Computed values

DFT (r2SCAN) predicts that thin melt-quenched TiN liner on bcc Mo(111) (layer with 44 atoms nm⁻², mean of 2 structures, cell cross-section 155 Å²) (remark: a learned potential made the layer) has an average Mo–N bond length between deposited atoms and the substrate of 2.14 angstrom and an average Mo–Ti bond length between deposited atoms and the substrate of 3.00 angstrom.